Simulation summary

Compound & Space group & System & Theory & Lattice parameter a [Å] & Unit-cell edge length c [Å] & Volumetric mass density [g/cm^3] & Mean nearest-neighbour (NN) spacing [Å] & Minimum first-shell coordination distance d$_{min}$ of Hf [Å] & Longest center-to-vertex distance in the Hf coordination polyhedron [Å] \\
\hline
hexagonal C1 Hf2 Mo2 N3 & No. 187 & +3% [11-20] uniaxial strain & DFT-PBEsol & 2.984 & 11.27 & 11.33 & 2.225 & 2.235 & 2.260 \\